DFT results

niobium nickel arsenide NbNiAs [Pnma, orthorhombic] / DFT-r2SCAN / electron phonon coupling lambda: 0.11 / three lowest branches share of lambda: 19 % / superconducting temperature: 0.00 K / superconducting temperature anisotropic: 0.00 K / Sommerfeld coefficient with phonon enhancement: 0.97 mJ/(K² mol of formula units) / states of both spins at Fermi level: 0.12 per eV per atom
YCu4Al8 intermetallic [I4/mmm, tetragonal] / DFT-r2SCAN / electron phonon coupling lambda: 0.25 / three lowest branches share of lambda: 14 % / superconducting temperature: 0.00 K / superconducting temperature anisotropic: 0.00 K / Sommerfeld coefficient with phonon enhancement: 9.4 mJ/(K² mol of formula units) / states of both spins at Fermi level: 0.25 per eV per atom
sudburyite (PdSb) / PBEsol + SOC / electron phonon coupling lambda: 0.53 / three lowest branches share of lambda: 59 % / superconducting temperature: 0.88 K / superconducting temperature anisotropic: 1.0 K / superconducting temperature by McMillan's formula: 1.0 K / superconducting temperature by Allen and Dynes formula: 1.0 K; vs expt.: superconducting temperature 1.5 K (B8_1)
vanadium germanide V7Ge [Pm-3, cubic] / DFT-r2SCAN / electron phonon coupling lambda: 0.68 / three lowest branches share of lambda: 18 % / superconducting temperature: 6.4 K / superconducting temperature anisotropic: 7.7 K / superconducting temperature by McMillan's formula: 6.8 K / superconducting temperature by Allen and Dynes formula: 7.0 K
alpha-ZrSi / DFT-r2SCAN / electron phonon coupling lambda: 0.15 / three lowest branches share of lambda: 15 % / superconducting temperature: 0.00 K / superconducting temperature anisotropic: 0.00 K / Sommerfeld coefficient with phonon enhancement: 1.2 mJ/(K² mol of formula units) / states of both spins at Fermi level: 0.22 per eV per atom
SrPd3Ag2 [P6/mmm] / DFT-r2SCAN / electron phonon coupling lambda: 0.23 / three lowest branches share of lambda: 44 % / superconducting temperature: 0.00 K / superconducting temperature anisotropic: 0.00 K / Sommerfeld coefficient with phonon enhancement: 5.8 mJ/(K² mol of formula units) / states of both spins at Fermi level: 0.34 per eV per atom
Hf5MnZn4 [P4/mmm] / PBEsol + SOC / electron phonon coupling lambda: 0.18 / three lowest branches share of lambda: 15 % / superconducting temperature: 0.00 K / superconducting temperature anisotropic: 0.00 K / Sommerfeld coefficient with phonon enhancement: 8.2 mJ/(K² mol of formula units) / states of both spins at Fermi level: 0.29 per eV per atom
Y5MgAg4 intermetallic [P4/mmm, tetragonal] / DFT-r2SCAN / electron phonon coupling lambda: 0.39 / three lowest branches share of lambda: 23 % / superconducting temperature: 0.14 K / superconducting temperature anisotropic: 0.16 K / superconducting temperature by McMillan's formula: 0.17 K / superconducting temperature by Allen and Dynes formula: 0.17 K
DyZn2 intermetallic [Imma, orthorhombic] / DFT-r2SCAN / electron phonon coupling lambda: 0.49 / three lowest branches share of lambda: 31 % / superconducting temperature without 4f moments: 0.75 K / superconducting temperature anisotropic without 4f moments: 0.78 K / superconducting temperature by McMillan's formula without 4f moments: 0.84 K / superconducting temperature by Allen and Dynes formula without 4f moments: 0.86 K
strontium platinum germanide SrPtGe [P2_13, cubic] / DFT-r2SCAN / electron phonon coupling lambda: 0.20 / three lowest branches share of lambda: 17 % / superconducting temperature: 0.00 K / superconducting temperature anisotropic: 0.00 K / Sommerfeld coefficient with phonon enhancement: 1.5 mJ/(K² mol of formula units) / states of both spins at Fermi level: 0.18 per eV per atom
lanthanum platinum silicide LaPtSi2 [Cmcm, orthorhombic] / DFT-r2SCAN / electron phonon coupling lambda: 0.36 / three lowest branches share of lambda: 16 % / superconducting temperature: 0.14 K / superconducting temperature anisotropic: 0.16 K / superconducting temperature by McMillan's formula: 0.17 K / superconducting temperature by Allen and Dynes formula: 0.17 K
SrAg2InGa [Imm2] / DFT-r2SCAN / electron phonon coupling lambda: 0.41 / three lowest branches share of lambda: 45 % / superconducting temperature: 0.17 K / superconducting temperature anisotropic: 0.16 K / superconducting temperature by McMillan's formula: 0.21 K / superconducting temperature by Allen and Dynes formula: 0.21 K
BaRhPdSn2 [P4/nmm] / PBEsol + SOC / electron phonon coupling lambda: 0.35 / three lowest branches share of lambda: 28 % / superconducting temperature: 0.00 K / superconducting temperature anisotropic: 0.00 K / Sommerfeld coefficient with phonon enhancement: 7.4 mJ/(K² mol of formula units) / states of both spins at Fermi level: 0.47 per eV per atom
MnP-type PdSi [Pnma] / DFT-r2SCAN / electron phonon coupling lambda: 0.36 / three lowest branches share of lambda: 30 % / superconducting temperature: 0.14 K / superconducting temperature anisotropic: 0.24 K / superconducting temperature by McMillan's formula: 0.16 K / superconducting temperature by Allen and Dynes formula: 0.16 K; vs expt.: superconducting temperature 0.93 K (B31)
Hf [P6_3/mmc, hexagonal] / PBEsol + SOC / electron phonon coupling lambda: 0.89 / three lowest branches share of lambda: 39 % / superconducting temperature: 5.3 K / superconducting temperature anisotropic: 5.4 K / superconducting temperature by McMillan's formula: 5.4 K / superconducting temperature by Allen and Dynes formula: 5.7 K; vs expt.: Hf (hcp, P63/mmc): electron–phonon coupling constant 0.41 (by McMillan's formula, from Tc and Debye temperature with mu* = 0.17), superconducting temperature 0.128 K
EuPdIn2 [Cmcm] / DFT-PBEsol / electron phonon coupling lambda (carriers by spin, minority): 0.29 / transport electron phonon coupling (carriers by spin, minority): 0.29